Calculated properties

Q: What does optB88-vdW//r²SCAN+rVV10 give for the reaction O-[C4H12NSi]* + MoCp2H2 → O-MoH(C5H5)2* + [C4H12NSi]H (MoCp2H2 = bis(cyclopentadienyl)dihydridomolybdenum) at a full inhibitor layer of bis(dimethylamino)dimethylsilane (bound by SiMe2(NMe2)2 + H* → SiC4H12N* + C2H7N; 1.8 per nm²) on amorphous Al2O3 with 7.2 OH per nm² (1.11 nm² cell) (remark: not checked against measurements; from a constrained structure, not a true saddle; one patch of a glass that a learned potential made; the slab has a lower form; the true top may be higher)?
A: The ETS relative to the separated reactants is 2.21 eV and the ΔE‡ (from the adsorbed state) is 2.99 eV.

Q: What does rev-vdW-DF2//r²SCAN+rVV10 give for the reaction [C4H9S]* + HfI4 → I* + [C4H9S]HfI3 at a full inhibitor layer of butanethiol (bound by BuSH → C4H9S* + ½ H2; 6.1 per nm²) on Cu (111), bare (1.48 nm² surface unit cell) (remark: not checked against measurements; a higher saddle may lie on the way; a surface atom is drawn up, over an unknown barrier; an inhibitor lifts off the surface, over an unknown barrier; includes a rearrangement of the surface; the top may be a constrained point on the way into the layer)?
A: The ETS relative to the separated reactants is 1.80 eV.

Q: What does optB88-vdW//r²SCAN+rVV10 give for the reaction [C5H7N2]* + Mo(CO)6 → [C5H7N2]Mo(CO)5* + CO at a full inhibitor layer of 1,3-dimethylimidazol-2-ylidene (bound by IMe → C5H7N2* + ½ H2; 3.4 per nm²) on W (110), bare (1.48 nm² surface unit cell) (remark: not checked against measurements; from a constrained structure, not a true saddle)?
A: The ETS relative to the separated reactants is 3.01 eV and the ΔE‡ (from the adsorbed state) is 3.70 eV.

Task: estimate the ωB97M-V//r²SCAN+rVV10 result for the reaction [C2H3O2]* + Ta(NMe2)5 → NMe2* + [C2H3O2]Ta(NMe2)4 (Ta(NMe2)5 = pentakis(dimethylamido)tantalum) at a full inhibitor layer of acetic acid (bound by AcOH + OH* → C2H3O2* + H2O; 0.7 per nm²) on methylated a-SiO₂ representing SiOCH, with surface densities of 2.8 nm⁻² for Si-CH₃ and 1.4 nm⁻² for OH (1.45 nm² surface unit cell) (remark: not checked against measurements; one patch of a glass that a learned potential made; the slab may have a lower form).
Answer: ETS relative to the separated reactants 1.20 eV, ΔE‡ (from the adsorbed state) 1.94 eV, reaction energy to the adsorbed products, relative to the separated reactants -1.78 eV and ΔE_rxn (separated reactants → separated products) -0.80 eV

Q: What does ωB97M-V//r²SCAN+rVV10 give for the reaction O-H* + Hf(OtBu)4 → O-Hf(OtBu)3* + tBuOH (Hf(OtBu)4 = tetrakis(tert-butoxo)hafnium) at a full inhibitor layer of aniline (bound by aniline + OH* → C6H6N* + H2O; 4.2 per nm²), less one molecule per cell, on amorphous HfO₂ with 6.7×10¹⁴ OH/cm² (1.19 nm² surface unit cell) (remark: not checked against measurements; a surface atom is drawn up, over an unknown barrier; an unconfirmed saddle; one patch of a glass that a learned potential made)?
A: The ETS relative to the separated reactants is 0.22 eV and the TS energy on the inhibited surface relative to that on the uninhibited surface, each at its best site is 2.34 eV.

Task: estimate the r²SCAN+rVV10 result for the reaction Ru(EtCp)2 → C14H17Ru* + H* (by C-H scission; Ru(EtCp)2 = bis(ethylcyclopentadienyl)ruthenium) at a full inhibitor layer of thiophene (bound by thiophene → C4H4S*; 2.5 per nm²) on bare Ru(0001) (1.57 nm² cell) (remark: not checked against measurements).
Answer: ETS relative to the separated reactants 0.00 eV, ΔE‡ (from the adsorbed state) 1.03 eV, TS energy on the inhibited surface relative to that on the uninhibited surface, each at its best site 2.29 eV and reaction energy to the adsorbed products, relative to the separated reactants -0.11 eV

Task: estimate the HSE06-D3(BJ)//r²SCAN+rVV10 result for the reaction [C2H3O2]* + HfCl4 → Cl* + [C2H3O2]HfCl3 at a full inhibitor layer of acetic acid (bound by AcOH + NH2* → C2H3O2* + NH3; 4.3 per nm²), less one molecule per cell, on a-Si₃N₄ with 4.3 NH₂/nm² and 4.3 NH/nm² (1.16 nm² surface unit cell) (remark: not checked against measurements; its edge-sharing tetrahedra may be unusually reactive; one patch of a glass that a learned potential made; the slab has a lower form).
Answer: ETS relative to the separated reactants 0.18 eV, ΔE‡ (from the adsorbed state) 2.40 eV, reaction energy to the adsorbed products, relative to the separated reactants -1.38 eV and ΔE_rxn (separated reactants → separated products) 0.01 eV

Q: What does r²SCAN+rVV10 give for the reaction Ru(tmm)(CO)3 → Ru(tmm)(CO)2* + CO* (Ru(tmm)(CO)3 = tricarbonyl(trimethylenemethane)ruthenium) at a full inhibitor layer of ethanethiol (bound by EtSH → C2H5S* + ½ H2; 5.0 per nm²), less one molecule per cell, on clean TiN(100) surface (1.78 nm² surface unit cell) (remark: not checked against measurements; a higher saddle may lie on the way; from a constrained structure, not a true saddle)?
A: The ETS relative to the separated reactants is 1.30 eV, the ΔE‡ (from the adsorbed state) is 2.36 eV and the TS energy on the inhibited surface relative to that on the uninhibited surface, each at its best site is 2.07 eV.